Task: estimate the DFT (r2SCAN) result for one Cl atom captured by the Ti monovacancy in tetragonal titanium monoaluminide (P4/mmm) (4 Ti and 4 Al neighbouring Cl, after migration of one Al from its own sublattice to that of Ti) (remark: run without spin, though r2SCAN would give the crystal moments).
Answer: vibrational energy ħω of Cl in the fixed host (lowest of three modes) 28 meV, vibrational energy ħω of Cl in the fixed host (middle of three modes) 28 meV and vibrational energy ħω of Cl in the fixed host (highest of three modes) 29 meV